Ca-In-Al compound Ca5InAl2 in I4/mcm
functional: r2SCAN
indium 5s occupation number per atom: 1.6
occupied In 5s band center relative to the Fermi level: -5.15 eV
indium 5p occupation number per atom: 3.6
occupied In 5p band center relative to the Fermi level: -0.96 eV
aluminum 3p occupation number per atom: 3.2
occupied Al 3p band center relative to the Fermi level: -1.31 eV

Sr-Co-Zn compound SrCoZn in Imma
functional: r2SCAN
cobalt 3d occupation number per atom: 7.9
occupied Co 3d band center relative to the Fermi level: -1.84 eV
zinc 3d occupation number per atom: 10
occupied Zn 3d band center relative to the Fermi level: -7.29 eV

Ag2MnGeSe4 in Pmn21
functional: r²SCAN+rVV10
silver 4d occupation number per atom: 9.8
centroid of the occupied Ag 4d PDOS (E_VBM = 0): -3.45 eV
manganese 3d occupation number per atom: 5.3
centroid of the occupied Mn 3d PDOS (E_VBM = 0): -3.07 eV
germanium 4s occupation number per atom: 1.3
centroid of the occupied Ge 4s PDOS (E_VBM = 0): -10.03 eV

Mn-Fe compound Mn5Fe2 in C2/c
functional: r2SCAN
manganese 3d occupation number per atom: 5.6
occupied Mn 3d band center relative to the Fermi level: -3.09 eV
iron 3d occupation number per atom: 6.8
occupied Fe 3d band center relative to the Fermi level: -2.45 eV

Ag2ScAlTe4 in I-4
functional: r²SCAN+rVV10
silver 4d occupation number per atom: 9.9
centroid of the occupied Ag 4d PDOS (E_VBM = 0): -3.32 eV
scandium 3d occupation number per atom: 1.6
centroid of the occupied Sc 3d PDOS (E_VBM = 0): -1.46 eV
aluminum 3p occupation number per atom: 1.8
tellurium 5s occupation number per atom: 1.7

Mn6O11F in Cm
functional: r²SCAN+U
manganese 3d occupation number per atom: 4.8
centroid of the occupied Mn 3d PDOS (E_VBM = 0): -4.93 eV
oxygen 2p occupation number per atom: 4.9
centroid of the occupied O 2p PDOS (E_VBM = 0): -4.03 eV
fluorine 2p occupation number per atom: 5.6
centroid of the occupied F 2p PDOS (E_VBM = 0): -6.51 eV

Y-Pd-Ga compound YPd3Ga4 in P4/mmm
functional: r2SCAN
gallium 4p occupation number per atom: 2.1
occupied Ga 4p band center relative to the Fermi level: -3.50 eV

Na2Co2(C2O4)3·2H2O in P21/c
functional: r²SCAN+U+rVV10
oxygen 2p occupation number per atom: 4.8
centroid of the occupied O 2p PDOS (E_VBM = 0): -4.01 eV

Ag-Al compound Ag6Al5 in P-1
functional: r2SCAN
silver 4d occupation number per atom: 9.8
occupied Ag 4d band center relative to the Fermi level: -5.81 eV
aluminum 3p occupation number per atom: 2.5
occupied Al 3p band center relative to the Fermi level: -4.07 eV

lanthanum platinum phosphide (La3Pt2P4) in C2/m
functional: r2SCAN
lanthanum 5d occupation number per atom: 2.1
occupied La 5d band center relative to the Fermi level: -3.09 eV
lanthanum 4f occupation number per atom: 0.2
occupied La 4f band center relative to the Fermi level: -2.43 eV
platinum 5d occupation number per atom: 8.9
occupied Pt 5d band center relative to the Fermi level: -4.22 eV

Y2IrAl7Ge4 in P-421m
functional: r2SCAN
germanium 4s occupation number per atom: 1.3
occupied Ge 4s band center relative to the Fermi level: -8.88 eV
germanium 4p occupation number per atom: 3.1
occupied Ge 4p band center relative to the Fermi level: -3.17 eV

MgIn(BO3)2 in R-3
functional: r2SCAN
oxygen 2p occupation number per atom: 4.9
occupied O 2p band center relative to the Fermi level: -2.71 eV